hydroxylated α-cristobalite SiO2(101) with 4.9 single silanols per nm², etch step (*O)SiF3 + HF(g) + NH3(g) → *OH + NH3(g) + SiF4(g) (HF breaking the last Si-O back bond, with NH3 as the proton's relay; once the site has reacted with 2 HF), surface unit cell of 1.63 nm² by transition-state theory on ωB97M-V//r2SCAN+rVV10 with a CCSD(T) cluster correction (remark: r2SCAN+rVV10 missed its lab check on barriers; a higher saddle may lie on the way; a lower path may exist; the products lie above the transition state) -> log10 of the rate coefficient in s⁻¹ for crossing the activation barrier from the adsorbed state, 25 °C -0.2, log10 of the rate coefficient in s⁻¹ for crossing the activation barrier from the adsorbed state, 250 °C 5.5, log10 of the rate coefficient in s⁻¹ for crossing the activation barrier from the adsorbed state, 600 °C 8.6
otherwise clean Si(001)-2×1 with an in-plane strain of −1.5%, reaction SiH2Cl* → SiHCl* + H* (decomposition of an adsorbed fragment; the group's H moves to a surface Si atom that is three or more bonds from its site, and its Si atom bonds to a surface Si atom that is two bonds from its site) at the two atoms of one dimer (Si-SiH2Cl and Si-Cl), surface cell area 2.29 nm² by transition-state theory on rev-vdW-DF2//r2SCAN+rVV10 (remark: r2SCAN+rVV10 missed its lab check on barriers; a bare dimer is flat rather than buckled in some state; a spin crossing wasn't calculated; the reference surface relaxed to a lower form) -> base-10 logarithm of the barrier-crossing rate constant in s⁻¹ at 400 °C 5.2, base-10 logarithm of the barrier-crossing rate constant in s⁻¹ at 600 °C 6.9, base-10 logarithm of the barrier-crossing rate constant in s⁻¹ at 800 °C 8.0, base-10 logarithm of the barrier-crossing rate constant in s⁻¹ at 1000 °C 8.8